crystal & system & theory & remark & result \\
\hline
ligand redistribution In(CH3)3(g) + AlCl3(g) → In(CH3)2Cl(g) + Al(CH3)Cl2(g) & - & collision theory for hard spheres 5 Å across & not checked against measurements; no saddle was found, and the real rate may be far lower; the pair may be trapped as a complex & upper limit to log₁₀ k at 100 °C (high-pressure limit, k in cm³ molecule⁻¹ s⁻¹) -9.6; upper limit to log₁₀ k at 200 °C (high-pressure limit, k in cm³ molecule⁻¹ s⁻¹) -9.5; upper limit to log₁₀ k at 300 °C (high-pressure limit, k in cm³ molecule⁻¹ s⁻¹) -9.5; upper limit to log₁₀ k at 400 °C (high-pressure limit, k in cm³ molecule⁻¹ s⁻¹) -9.5 \\
amorphous HfO$_2$ with 6.7 OH/nm² & (cyclopentadienyl)trimethoxohafnium adsorbed, 1.19 nm² cell & transition-state theory on optB88-vdW//r²SCAN+rVV10 & not checked against measurements; one patch of a glass that a learned potential made & Arrhenius activation energy E$_a$,des for desorption of the intact molecule, T = 250 °C 2.54 eV; lg(k$_{des}$/s⁻¹), molecular desorption, T = 150 °C -5.4; lg(k$_{des}$/s⁻¹), molecular desorption, T = 250 °C 0.3; lg(k$_{des}$/s⁻¹), molecular desorption, T = 350 °C 4.3; lg(k$_{des}$/s⁻¹), molecular desorption, T = 450 °C 7.1 \\
initially bare Si(100), with buckled dimers (p(2×2)), then modified (added HBr: 3.4 per nm²) & recoil ejection of Br from the surface, kick along the outward normal to the Br atom, which has 1 Br-Si bond to the surface and is outermost, 1.18 nm² cell at 0 K, one trajectory after a recoil of 5.01 eV & r²SCAN molecular dynamics & - & F$_{restoring}$ on Br at t = 16.19 fs 2.23 eV/Å; F$_{restoring}$ on Br at t = 33.79 fs 2.20 eV/Å; F$_{restoring}$ on Br at t = 53.59 fs 1.94 eV/Å; F$_{restoring}$ on Br at t = 77.79 fs 1.47 eV/Å; F$_{restoring}$ on Br at t = 110.79 fs 0.53 eV/Å \\
S vacancy filled by NH$_2$ in a freestanding 2H-MoS$_2$ monolayer & - & HSE & such sites, shapes and spins missed their lab check & total magnetic moment (spin only) in charge state +1 0.0 μ_B; total magnetic moment (spin only) in charge state 0 1 μ_B; total magnetic moment (spin only) in charge state -1 0.0 μ_B \\
atomic H adsorbed on AlN(10-10), with one F on each top Al and one H on each top N & coverage 1.08 per nm² & RPBE-D3//r²SCAN+rVV10 & not checked against measurements & adsorption energy E$_{ads}$ (negative = exothermic) -0.08 eV; E(adsorbate/surface) − E(surface) − ½E(H$_2$) 2.21 eV \\
amorphous indium gallium zinc oxide with an atomic ratio of In:Ga:Zn = 2:2:1 & Zn atom (with a share of the trapped electrons; neighbours O at 2.02, 2.09 and 2.22 Å; nearest metal Zn at 2.50 Å; 5.04 Å from the defect) at interstitial H (charge -1; as a hydroxyl; nearest metals Ga at 2.4 Å, Zn at 2.6 Å, Zn at 2.6 Å, In at 2.8 Å and Ga at 2.9 Å) & r²SCAN ΔSCF & not checked against measurements; a learned potential made the glass; it may ionize in a larger cell; metals trap two of the electrons, and in HSE06 such forms are almost never as stable as charge +1; without the cell's charged background, about 0.2 eV higher per unit of positive charge & Zn 2p chemical shift in binding energy, referenced to the average of all Zn sites in the defect-free film -0.21 eV \\
gaseous MoEtCl3 & name: trichloro(ethyl)molybdenum & binary-encounter-Bethe (BEB) theory on Hartree-Fock orbitals with an ωB97M-V threshold & not checked against measurements; Hartree-Fock's electronic state may differ from DFT's & electron-impact ionization rate constant (Maxwellian EEDF, T$_e$ = 2 eV) 4.1e-16 m³/s; electron-impact ionization rate constant (Maxwellian EEDF, T$_e$ = 3 eV) 3.3e-15 m³/s; electron-impact ionization rate constant (Maxwellian EEDF, T$_e$ = 5 eV) 2.3e-14 m³/s; electron-impact ionization rate constant (Maxwellian EEDF, T$_e$ = 10 eV) 1.3e-13 m³/s \\
bare W(110) surface & Mo(CO)6 adsorbed on a full inhibitor layer of butylamine (bound by BuNH2 → C4H10N* + ½ H2; 6.1 per nm²), less one molecule per cell,, 1.48 nm² cell & optB88-vdW//r²SCAN+rVV10 & not checked against measurements; it binds more strongly between the inhibitors & adsorption energy for molecular (undissociated) adsorption, negative if favorable -0.59 eV \\
amorphous InGaZnO4 (cooled at 270 K/ps) & O atom (bonded to 2 Ga and 1 Zn; 2.63 Å from the defect) at interstitial H (charge +1; as a hydroxyl; nearest metals Ga at 2.3 Å, Zn at 2.5 Å, Zn at 2.6 Å, Ga at 2.6 Å and Zn at 2.8 Å) & HSE06 on r²SCAN geometries & such values missed their lab check; a learned potential made the glass; includes a lasting rearrangement of the glass & nuclear quadrupole coupling constant C_Q of ¹⁷O 4.91 MHz \\
gas-phase dissociation LaMeCl2 → LaMeCl + Cl & - & B2GP-PLYP-D3(BJ)//ωB97X-D3(BJ) & not checked against measurements & BDE(0 K) 5.24 eV \\
freestanding (111)-oriented monoclinic ZrO$_2$ (P21/c) thin film with a thickness of 2 cation layers & bare & LDA on r²SCAN+rVV10 geometries & not checked against measurements & γ$_{surf}$ (mean of both faces) 1.49 J m⁻²; energy measured from that of the bulk P21/c monoclinic structure 1151.4 meV per cation; abs(E$_{vac}$(top face) − E$_{vac}$(bottom face)) 0.00 eV \\
Mo self-diffusion along the coincidence interface of Mo(110) with Ta-terminated WC-type TaN(0001) & matched at 15:14 surface cells, rotated by 0.4°, TaN strained by 1.4% and -0.7% & RPBE & the same calculation in r2SCAN missed its lab check; an idealized interface; metastable, as the host can rebuild around the defect & energy of formation of a Mo self-interstitial 5.06 eV \\
gas-phase abstraction from In(CH$_3$)$_3$ by OH to form In(CH$_2$)(CH$_3$)$_2$ and H$_2$O & - & r²SCAN-D4//ωB97X-D3(BJ) & - & enthalpy of reaction at 298 K -76.8 kJ/mol \\
V_O + 2 H near the a-Al$_2$O$_3$/a-InGaZn$_4$O$_7$ interface & 0.4 Å into the amorphous Al2O3 from interface 2 & HSE & one site in one model & net spin polarization N↑ − N↓ in charge state 0 0.00 μ_B \\
gaseous SiF3(NiPr2) & name: (diisopropylamino)trifluorosilane & r²SCAN-D4//ωB97X-D3(BJ) & not checked against measurements & IP_vert 8.65 eV; adiabatic ionization potential 8.17 eV \\
α-cristobalite SiO$_2$(101) slab bearing 4.9 NH$_2$ per square nanometer of surface & band of the twist of NH2 bonded to Hf and Si (mixed with the rock of NH2 bonded to Hf and Si; one mode per cell) at the reacting site after the step N-H* + Hf(NEtMe)4 → N-Hf(NEtMe)3* + HNEtMe, 1.6 nm² cell & rev-vdW-DF2 & not checked against measurements; one of several forms of this termination; the product may have lower forms & I$_{IR}$ per cell (E ⊥ surface) 4.5 km/mol \\